First-principles data

Ti_i in Ge (spin-polarized, total moment 2 μB at charge state +2 and 3 μB at charge state +1) was studied in HSE06 + one-dimensional multiphonon theory (remark: from an extrapolated curve; such values missed their lab check badly, and real capture can be far faster), where its direct multiphonon capture cross-section at 300 K (hole capture at charge +1) equals 6.1e-17 cm², its direct multiphonon capture cross-section at 150 K (hole capture at charge +1) equals 2.6e-17 cm², its direct multiphonon capture cross-section at 450 K (hole capture at charge +1) equals 8e-17 cm², its direct multiphonon capture coefficient at 300 K (hole capture at charge +1) equals 1.2e-09 cm³/s and its activation energy of the capture cross-section near 300 K (hole capture at charge +1) equals 0.02 eV.

W(CO)6 on chlorinated monoclinic HfO2(-111) with 2.3 terminal and 6.9 bridging Cl per nm² (coverage 0.76 × 10¹⁴ cm⁻², molecular state) was studied in r²SCAN+rVV10, where its net Bader charge on the adsorbate equals -0.02 e and its vacuum level shift on adsorption equals -0.05 eV.

One Cl2 molecule in Si4O5N2 with an amorphous structure (transition state at the bottleneck of one cell, in a ring of 8 Si, 4 N and 4 O atoms, centered 1.91 Å from the nearest atom of the unperturbed glass, shortest contact Cl–O 2.50 Å) was studied in r²SCAN+rVV10 (remark: a learned potential made the glass; for the intact gas, which may also react with the glass), where its harmonic wavenumber of the guest with the glass held still (highest mode) equals 530 cm-1, its harmonic wavenumber of the guest with the glass held still (2nd highest mode) equals 290 cm-1, its harmonic wavenumber of the guest with the glass held still (3rd highest mode) equals 280 cm-1, its harmonic wavenumber of the guest with the glass held still (4th highest mode) equals 270 cm-1 and its harmonic wavenumber of the guest with the glass held still (5th highest mode) equals 180 cm-1.

wurtzite Al0.75Sc0.25N doped with O (6.25% of anion sites), charge-compensated by cation vacancies (2.08% of cation sites) ((0001) layer biaxially strained by -2%, one quasi-random Al35Sc12N45O3 structure, one polar domain) was studied in DFT-LDA (remark: not checked against measurements), where its piezoelectric constant e33 equals 1.72 C/m², its piezoelectric constant e31 equals -0.79 C/m², its piezoelectric constant e15 equals -0.43 C/m² and its piezoelectric constant e31,f of a clamped film equals -1.58 C/m².

Within RPBE, diffusion of the Si self-interstitial along the metastable form of the coincidence interface of C54 TiSi2(001) with N-terminated wurtzite AlN(000-1) (lattice-matched with 4:9 surface cells at a relative rotation of 0.1°, AlN lattice strained 2.5% and 1.9%, lattice parameters ordered a < b < c) (remark: the same calculation in r2SCAN missed its lab check; an idealized interface; the defect's lowest form includes an antisite, and might come apart; the clean interface may be only metastable) is found to have a segregation energy from the same defect in bulk TiSi2 (negative if bound) of -2.14 eV.

Within transition-state theory on HSE06-D3(BJ)//r²SCAN+rVV10, the reaction [C2H4S2]H* + MoCl5 → [C2H4S2]MoCl4* + HCl at a full inhibitor layer of 1,2-ethanedithiol (bound by ethanedithiol + NH2* → C2H5S2* + NH3; 3.4 per nm²) on amorphous Si3N4 with 4.3×10¹⁴ cm⁻² NH2 and 4.3×10¹⁴ cm⁻² NH (1.16 nm² periodic slab, gas held at 10 Pa) (remark: not checked against measurements; its edge-sharing tetrahedra may be unusually reactive; one patch of a glass that a learned potential made; the reference layer relaxed to a lower form; the slab has a lower form; with estimated vibrations) is found to have a log10 of the net rate per site in s⁻¹, ignoring competing reactions (250 °C) of 2.9, a log10 of the net rate per site in s⁻¹, ignoring competing reactions (400 °C) of 2.1 and a log10 of the net rate per site in s⁻¹, ignoring competing reactions (550 °C) of 1.6.

thermal ALD of Ni2Si on Ni-terminated δ-Ni2Si(100) (axes b < a < c) from Ni(dmap)2, then SiH4 (doses: 10 Pa for 2 s then 100 Pa for 10 s, with 5 s purges, dmap: 1-dimethylamino-2-propoxide) was studied in a mean-field microkinetic model on optB88-vdW//rev-vdW-DF2 (worse than guessing on published processes) (remark: this model missed its lab check; growth from the precursor alone may be false; the model has no sink for the precursor's carbon, so any that stays limits growth; saturation is unsure, as dense layers rebuild the surface; no growth of Ni2Si, with solid SiO2 favoured; that may be false, as this functional puts deposition too far uphill), where its net Ni growth per cycle (100 °C) equals 0.00 atoms/nm², its net Si growth per cycle (100 °C) equals 0.00 atoms/nm², its net Ni growth per cycle (300 °C) equals 0.0057 atoms/nm² and its net Si growth per cycle (300 °C) equals 0.011 atoms/nm².

The reaction Si-N + H2O → Si-OH + H-N of one molecule with one Si-N bond in silicon-rich hydrogenated amorphous silicon nitride (SiN:H) with 13% H (modelled as Si52N56H16) (at one 1.73 Å bond picked as typical, with the attacked Si bonded to 1 H, 2 N and 1 Si, and the leaving N to 3 Si at angles of 108° and 127° to the bond) was studied in r²SCAN on r²SCAN+rVV10 geometries (remark: not checked against measurements; the glass is a bond-switching model; other bonds change too), where its energy of the molecule beside the bond before it reacts (relative to the free gas and the empty glass) equals -0.40 eV.